DFT results

We ran HSE06 on Hf2ZrCN2 [P3m1] (+1.5% [11-20] uniaxial strain) and found that its calculated bandgap is 0.0 eV. We ran B3PW91 on CdMgSSe [Cm] and found that its calculated bandgap is 3.0 eV.